Simulation summary

At the r²SCAN level, intermetallic SrCu2Al5 (space group Immm) shows a density of electronic states at ε_F of 0.25 per eV per atom. According to r²SCAN, Na5WO6 (sodium tungsten oxide) (space group C2/m) has a magnetic moment at the W site of -0.04 μB. According to r²SCAN, Gd4Al4O11 (gadolinium aluminum oxide) (space group P1) has a computed minimum direct energy gap of 1.27 eV. At the r2SCAN+rVV10 level, Rb3CmAt6 (space group C2) shows an absolute local spin moment on curium including SOC of 6.71 μB and a total spin magnetic moment with spin-orbit coupling of 6.86 μB per formula unit.